We ran DFT-LDA on the Rb1 Se2 Ti1(001) surface (C2/c) (11.0 Å thick film) and found that its ionization potential (IP) is 3.9 eV.